| Compound | Functional | Remark | Conduction band offset E_c(Cd₀.₃₇₅Mg₀.₆₂₅Se₀.₆₂₅Te₀.₃₇₅) − E_c(In₀.₀₆₂₅Al₀.₆₈₇₅Ga₀.₂₅Sb) [eV] |
|---|---|---|---|
| junction between In₀.₀₆₂₅Al₀.₆₈₇₅Ga₀.₂₅Sb and Cd₀.₃₇₅Mg₀.₆₂₅Se₀.₆₂₅Te₀.₃₇₅ on a (110) InAs substrate | HSE06 with spin–orbit coupling | this method failed a lab check: barrier for electrons | -0.464 |